tetragonal AlGaIn2N4 (I-4), neutral Vac_In defect (site 1 of 2), 32-atom supercell, elemental reference states | DFT-PBEsol | ΔE_f 5.61 eV
HfZr4N5 (I4/m), neutral Zr vacancy, 30-atom cell, from the pure elements | DFT (r2SCAN) | ΔE_f 2.19 eV
trigonal Ge3Si (P3m1), neutral Vac_Ge defect (site 2 of 6), 32-atom cell, Ge-rich growth conditions | DFT-PBE | ΔE_f 2.13 eV
KRbSn2O3 (R-3m), neutral Sn vacancy, 28-atom cell, from the pure elements | DFT (LDA) (remark: doubtful: it includes the strain energy of another functional's geometry) | ΔE_f 4.16 eV